Simulation summary

Q: What does PBEsol+DMFT give for TiRhCuSn (space group F4̄3m, no. 216)?
A: The maximum PM-phase persistent d-shell moment is 0.093 μ_B, the highest instantaneous on-site magnetic moment of the d electrons is 1.614 μ_B and the mass enhancement factor is 1.151.

Q: What does LAK give for Ta5Mo2 (space group I4/mmm)?
A: The density of states within about 0.2 eV of the Fermi energy is 0.963 states/eV per atom.

Task: estimate the SevenNet-l3i5 (machine-learned potential) result for Ga₂SiSe (space group I4̄2d, no. 122).
Answer: lowest optical-branch frequency at the BZ center (negative for an imaginary mode) 67.39 1/cm

Task: estimate the WC result for Cd4MgS5 (space group R3m).
Answer: conduction-band effective mass 0.15 m_e

Task: estimate the PET-MAD-S 1.6 (machine-learned potential) result for Ca2Zn4SiGe3 (space group Amm2).
Answer: V/N 18.9 A^3/atom

Task: estimate the HSE06 result for AgInCl₄ (space group I4̄, no. 82) (remark: doubtful: it relaxed to a cell whose proportions differ from the given one's by over 8%).
Answer: formation energy -1.02 eV/atom

Task: estimate the HISS result for TmBi₂O₄Br (space group P4/mmm, no. 123) (under biaxial strain of -0.75% in the (001) plane) (remark: doubtful: the run may have ended in a false, metastable or unconverged electronic or spin state).
Answer: largest atomic spin magnetic moment 1.948 μ_B

Q: What does PET-OMat-S (machine-learned potential) give for Ni₄Au (space group C2/m, no. 12)?
A: The formation energy is 0.16 eV/atom.

Task: estimate the LDA result for BiPTe₂Br₂ (space group Pm, no. 6).
Answer: calculated bandgap energy 0.46 eV

Task: estimate the r2SCAN result for PbSi₅C₆ (space group C222, no. 21).
Answer: calculated density 5.102 g cm⁻³, average nearest-neighbor distance 1.922 angstrom, unit-cell edge length a 4.505 angstrom, b lattice parameter 13.47 angstrom, unit-cell parameter c 4.503 angstrom and Pb-site bond length averaged over the 4 nearest neighbours 2.178 angstrom

Q: What does HSE06 give for KNaAsH (space group P3m1)?
A: The calculated Eg^dir is 1.780 eV and the orientationally averaged effective hole mass (harmonic average) is 0.840 m_e.

Q: What does GFN1-xTB (tight binding) give for Al₃P₂As (space group P3m1, no. 156)?
A: The B0 is 69 GPa.

Q: What does PET-MAD-S 1.6 (machine-learned potential) give for ScCuSi (space group P6₃/mmc, no. 194) (under biaxial strain of +0.8% in the (0001) plane) (remark: without LO-TO splitting)?
A: The ω_max(Γ) is 353 1/cm.

Task: estimate the OFR2 result for Sr₄BiAs (space group Cmcm, no. 63).
Answer: calculated bandgap energy 0.00 eV

Task: estimate the r2SCAN result for MoPt₂Au (space group P4/mmm, no. 123).
Answer: density of states within about 0.2 eV of the Fermi energy 0.623 states/eV per atom and Fermi velocity averaged over the Fermi surface 5.006 10⁵ m/s

Task: estimate the GFN1-xTB (tight binding) result for Sn2Si7C (space group R3m) (+0.75% biaxial strain in the (0001) plane).
Answer: V/N 21.5 A^3/atom